Simulation summary

| compound | case | theory | remark | PL FWHM (0 K, hole capture, initial charge -2) [eV] |
|---|---|---|---|---|
| low quartz (silicon(IV) oxide) | Fe dopant on a Si site, net spin moment: 5 μB for charge -1, 4 μB for charge -2 | HSE06 hybrid DFT | such values missed their lab check | 0.64 |